Task: estimate the r2SCAN result for orthorhombic Pd2Nb2SiGe [Pmn2_1].
Answer: formation energy -0.62 eV/atom

Task: estimate the r2SCAN result for neutral H at an interstitial site in cubic Sc4CdZnO8 (scandium cadmium zinc oxide) [F-43m] (28 atoms per supercell, pure elements as reference).
Answer: ΔEf 2.27 eV

Task: estimate the mBEEF result for a neutral P vacancy defect (site 2 of 3) in monoclinic Ga2In5P3Sb4 [Cm] (42 atoms per supercell, pure elements as reference) (remark: doubtful: it includes the strain energy of another functional's geometry).
Answer: ΔEf 2.14 eV

Task: estimate the TPSS result for neutral Sn on the Ir site (site 2 of 3) in tetragonal Ca2Ir4Ga3Sn intermetallic [P-4m2] (periodic cell with 30 atoms).
Answer: density of states within about 0.4 eV of the Fermi energy 0.433 states/eV per atom

Task: estimate the PBEsol+D3(BJ) result for tetragonal Sn4S5 (tin sulfide) [I4/m] (remark: doubtful: it includes the strain energy of another functional's geometry).
Answer: formation energy -0.55 eV/atom

Q: What does r2SCAN+SOC give for a Na-for-Sr substitution in cubic SrCa7 intermetallic [Fm-3m] (1-in-4 replacement)?
A: The density of states within about 0.4 eV of the Fermi energy is 1.082 states/eV per atom.

Q: What does vdW-DF-cx give for a Ge-for-C substitution (site 1 of 3) in monoclinic boron carbide [Cm] (1-in-12 replacement) (remark: doubtful: it includes the strain energy of another functional's geometry)?
A: The substitutional energy is 2.07 eV.

Q: What does PBEsol give for a Bi-for-S substitution (site 2 of 6) in rhombohedral Zn5Hg2S6Te [R3m] (1-in-18 replacement)?
A: The substitutional energy is 1.89 eV.

Task: estimate the LDA result for a Si-for-Al substitution (site 3 of 7) in trigonal CuAl3 intermetallic [P-3m1] (dopant: Si, 2.08%).
Answer: density of states within about 0.4 eV of the Fermi energy 0.356 states/eV per atom

Q: What does SevenNet-0 (machine-learned potential) give for orthorhombic HfRh6Al5 intermetallic [Cmmm]?
A: The formation energy is -1.07 eV/atom.

Q: What does r2SCAN0 give for P substituting for O (site 1 of 9) in US2O9 [P-1] (1 in 18)?
A: The computed HOMO-LUMO energy gap ΔEHL is 3.297 eV, the cell spin magnetic moment is 1 Bohr magnetons and the largest local spin magnetic moment μ_spin is 0.314 Bohr magnetons.

Task: estimate the r2SCAN result for a Zn-for-Al substitution in orthorhombic PtPdAl intermetallic [Pnma] (1-in-8 replacement).
Answer: lattice parameter a 5.410 Å, unit-cell edge length b 4.080 Å, c 7.857 Å, average distance from the dopant site to its 10 nearest neighbors 2.683 Å and ΔV/V (per-atom volumes) -0.018 %

Q: What does r2SCAN+D3(BJ)-ATM give for monoclinic Ba8Au2P (barium gold phosphide) [C2/m] (remark: doubtful: it includes the strain energy of another functional's geometry)?
A: The formation energy is -0.53 eV/atom.

Task: estimate the r2SCAN+rVV10 result for a Mo-for-vanadium substitution (site 3 of 3) in trigonal V3WAl2C2 (vanadium tungsten aluminum carbide) [P3m1] (1-in-12 replacement).
Answer: density of states within about 0.4 eV of the Fermi energy 0.550 states/eV per atom

Task: estimate the HSE06 result for the (010) surface of Ga3Al2As3Sb2 [Cm] (4.1 Å film).
Answer: computed minimum direct band gap 2.209 eV

Task: estimate the SCAN+rVV10 result for rhombohedral Al2PAs (11-20) [R-3m] (3.6 Å thin film).
Answer: electron affinity χ 4.35 eV

Q: What does HSE06 give for the (110) surface of Ba2CaTeO6 [Fm-3m] (5.9 Å film)?
A: The electron affinity χ is 2.44 eV.

Task: estimate the r2SCAN result for the (010) surface of Ba2Al [C2/m] (6.8 Å film).
Answer: work function φ 2.25 eV

Q: What does TASK give for Cu2HgSiTe4 [Pmn21]?
A: The computed band-gap energy is 0.72 eV.

Q: What does r2SCAN give for orthorhombic W3Ta3Al2 intermetallic [Pmm2]?
A: The computed band-gap energy is 0.00 eV.

Q: What does GFN1-xTB (tight binding) give for a neutral Se vacancy defect (site 2 of 4) in trigonal TiPt3Se8 (titanium platinum selenide) [P-3m1] (periodic cell with 36 atoms) (remark: doubtful: the average over energy may be far from the value at the Fermi level itself, and can even change the other way)?
A: The density of states within about 0.4 eV of the Fermi energy is 0.759 states/eV per atom.

Q: What does r2SCAN give for a neutral Ta vacancy defect (14-fold site) in orthorhombic Ta4Ni3 intermetallic [Cmmm] (periodic cell with 28 atoms)?
A: The density of states within about 0.4 eV of the Fermi energy is 0.888 states/eV per atom.

Q: What does r2SCAN+rVV10 give for the (10-10) surface of hexagonal VCu2 intermetallic [P6/mmm] (14.3 Å thin film)?
A: The computed band-gap energy is 0.00 eV.

In the lab, H4NBr (solid, Pm-3m) shows a bulk modulus of 16.7 GPa (single crystal, 280 K, from single-crystal elastic constants, cubic).
Q: What does HSE06+D3 give for gamma-H4NBr?
A: The K0 is 15 GPa.

Task: estimate the PBEsol result for In4Ga3Te6Se [P-1].
Answer: lowest ω_opt(Γ) (< 0 if imaginary) 43.49 1/cm

Task: estimate the HSE12s result for a Na-for-Ca substitution (4-fold site) in orthorhombic Ca5Ga3 intermetallic [Fmmm] (1-in-20 replacement).
Answer: density of states within about 0.4 eV of the Fermi energy 0.589 states/eV per atom

Q: What does r2SCAN give for monoclinic ZrCu7Al5 intermetallic [C2]?
A: The density of states within about 0.4 eV of the Fermi energy is 0.272 states/eV per atom.

Task: estimate the r2SCAN+SOC result for the (0 0 1) surface of tetragonal Ag3Te2 (silver telluride) [P-42_1m] (15.4 Å thin film) (remark: doubtful: it includes the strain energy of another functional's geometry).
Answer: surface formation energy 0.26 J/m2

Task: estimate the r2SCAN+rVV10 result for a neutral O vacancy in PbPdO2 [Imma] (32-atom cell) (remark: doubtful: the average over energy may be far from the value at the Fermi level itself, and can even change the other way).
Answer: density of states within about 0.4 eV of the Fermi energy 0.102 states/eV per atom

Task: estimate the GAM result for the neutral Mg self-interstitial in tetragonal MgSc2RuC (magnesium scandium ruthenium carbide) [P4/mmm] (periodic cell with 30 atoms).
Answer: density of states within about 0.4 eV of the Fermi energy 0.499 states/eV per atom

Task: estimate the rVV10 result for rhombohedral Zr3TiTe8 (zirconium titanium telluride) [R-3m].
Answer: K0 28 GPa

Task: estimate the HSE12s result for the (0 1 0) surface of orthorhombic MgCd2S3 (magnesium cadmium sulfide) [Cmc2_1] (3.5 Å thin film).
Answer: electron affinity χ 3.08 eV